TiN (Fm-3m), on the lattice of ZrN by PW91+SOC → electronic density of states at the Fermi level N(E$_{F}$) 0.617 states/eV per atom, average Fermi velocity 5.257 10⁵ m/s
zirconium tantalum sulfide Zr$_{3}$TaS$_{8}$ (P2/m), fixed Zr$_{3}$TaSe$_{8}$ cell by r²SCAN+D3(BJ) (remark: doubtful: the average over energy may be far from the value at the Fermi level itself, and can even change the other way) → density of states N(E) averaged over approximately E$_{F}$ ± 0.4 eV 0.311 states/eV per atom